First-principles data

We ran r2SCAN on P substituting for Ti at the coincidence interface of C54 TiSi₂(001) with Ta-terminated WC-type TaN(0001) (most stable solute position, coverage one atom per 1.38 nm², 7:19 matching of surface cells, rotation 4.2°, TaN strain -1.2% and -1.8%, lattice setting a ≤ b ≤ c) (remark: an idealized interface, with no sites tried inside the TaN; the host has moments that may be an artifact) and found that its shortest P-Si distance from the solute is 2.24 Å, its shortest P-Ti distance from the solute is 2.71 Å, its shortest P-Ta distance from the solute is 2.89 Å, its Bader charge of the P solute is -1.53 e and its Voronoi volume of the P solute is 17.2 Å³.